Computed values

At the PET-OMAD-S+D3(BJ) (machine-learned potential) level, Bi₂ZnTe (R3m) (on the lattice of ZnSb2Te) shows a shear modulus (Hill average) of 11.91 GPa, a Young's modulus (Hill average) of 33.44 GPa, an elastic constant C11 of 70.66 GPa, an elastic constant C12 of 47.60 GPa, an elastic constant C13 of 47.29 GPa and an elastic constant C33 of 107.0 GPa. According to PET-OMAD-S (machine-learned potential), VTa₂SiC₄ (P3m1) has a shear modulus (Hill average) of 76.23 GPa, a Young's modulus (Hill average) of 204.0 GPa, an elastic constant C11 of 326.6 GPa, an elastic constant C12 of 136.4 GPa, an elastic constant C13 of 152.4 GPa and an elastic constant C33 of 359.5 GPa. According to PET-OMat-S (machine-learned potential), K2GaH5 (P4/mmm) has a shear modulus (Hill average) of 12.27 GPa, a Young's modulus (Hill average) of 30.17 GPa, an elastic constant C11 of 36.58 GPa, an elastic constant C12 of 2.72 GPa, an elastic constant C13 of 9.75 GPa and an elastic constant C33 of 56.14 GPa. According to PET-OMat-S (machine-learned potential), AgMn₄C₂As (P6̄m2) has a shear modulus (Hill average) of 54.12 GPa, a Young's modulus (Hill average) of 145.9 GPa, an elastic constant C11 of 249.5 GPa, an elastic constant C12 of 126.9 GPa, an elastic constant C13 of 120.2 GPa and an elastic constant C33 of 210.2 GPa. According to MACE-MPA-0 (machine-learned potential), Fe₃Nb (Pm3̄m) (on the lattice of VFe3) has a shear modulus (Hill average) of 92.29 GPa, a Young's modulus (Hill average) of 250.7 GPa, an elastic constant C11 of 356.4 GPa, an elastic constant C12 of 264.8 GPa, an elastic constant C44 of 147.1 GPa and a Poisson's ratio (Hill average) of 0.358. At the MACE-MPA-0 (machine-learned potential) level, TaLa₂LiO₆ (P2₁/c) shows a shear modulus (Hill average) of 51.11 GPa, a Young's modulus (Hill average) of 130.5 GPa, a Poisson's ratio (Hill average) of 0.276, a longitudinal speed of sound in a polycrystal of 4.858 km/s, a transverse speed of sound in a polycrystal of 2.701 km/s and an elastic Debye temperature of 377.9 K. At the DFT-PBEsol level, SnIr₇ (Fm3̄m) shows a shear modulus (Hill average) of 192.8 GPa, a Young's modulus (Hill average) of 486.3 GPa, an elastic constant C11 of 536.9 GPa, an elastic constant C12 of 241.0 GPa, an elastic constant C44 of 230.1 GPa and a Poisson's ratio (Hill average) of 0.261. At the PET-OMat-S (machine-learned potential) level, W₅NbTa₄ (P4/mmm) shows a shear modulus (Hill average) of 63.72 GPa, a Young's modulus (Hill average) of 175.3 GPa, an elastic constant C11 of 335.4 GPa, an elastic constant C12 of 183.7 GPa, an elastic constant C13 of 183.8 GPa and an elastic constant C33 of 336.8 GPa.